DFT results

VSbO₅ (space group No. 129) by HSE06+D3 (remark: without LO-TO splitting) => maximum zone-center phonon frequency (no LO-TO splitting) 1100 1/cm
SrFeF₆ (space group No. 148) by PBEsol (remark: doubtful: it relaxed to a cell whose proportions differ from the given one's by over 8%; without LO-TO splitting) => maximum zone-center phonon frequency (no LO-TO splitting) 583 1/cm
Ag4Li2InGa (space group Cmmm), on the lattice of Ag4Zn2InGa by r2SCAN (remark: without LO-TO splitting) => maximum zone-center phonon frequency (no LO-TO splitting) 349 1/cm
TaSi₃Ge₄ (space group No. 160) by r2SCAN (remark: without LO-TO splitting) => maximum zone-center phonon frequency (no LO-TO splitting) 403 1/cm
YScCu₂O₂Te₂ (space group No. 99) by r2SCAN (remark: without LO-TO splitting) => maximum zone-center phonon frequency (no LO-TO splitting) 504 1/cm
HgMg₃Se₃Te (space group No. 156), biaxial ε∥ = -2.4%, (112̄0) plane by HSE06 (remark: without LO-TO splitting) => maximum zone-center phonon frequency (no LO-TO splitting) 296 1/cm
CsCuAlF₆ (space group No. 5) by r2SCAN (remark: without LO-TO splitting) => maximum zone-center phonon frequency (no LO-TO splitting) 624 1/cm
Sr₂IrH₅ (space group No. 107) by PBEsol (remark: without LO-TO splitting) => maximum zone-center phonon frequency (no LO-TO splitting) 1946 1/cm